{"formula": "SiMe3(NMe2) adsorbed on α-cristobalite SiO2(101) with 4.9 NH2 per nm²", "case": "coverage 0.61 per nm², intact", "xc": "r²SCAN+rVV10", "remark": "the surface is metastable, as it has a lower form", "shortest H···N hydrogen-bond distance (surface N-H donor) [Å]": 2.04}
{"formula": "an O vacancy near the interface of amorphous SiO2 on monolayer MoS2", "case": "7.3 Å into the amorphous SiO2 from interface 2, at a site bonded to 2 Si, Fermi level at the VBM of monolayer MoS2, against O2 molecules", "xc": "r²SCAN+rVV10", "remark": "one site in one model; not checked against measurements", "formation energy, charge state +1 [eV]": 7.20, "formation energy, charge state 0 [eV]": 5.93}